Calculated properties

crystal & space group & case & functional & volume [Å³/atom] \\
\hline
C2SiTa2Zr & No. 107 & - & GGA-PBEsol & 13.9 \\
cubic perovskite Cl3CsYb & No. 221 & uniaxial strain ∥ [110]: +0.8% & MACE-MPA-0 (machine-learned potential) & 32.4 \\
Ge2LaRh2 & No. 139 & - & MACE-MPA-0 (machine-learned potential) & 19.0 \\
Ba2O6SnTa & No. 123 & under 12 GPa & MACE-MPA-0 (machine-learned potential) & 13.6 \\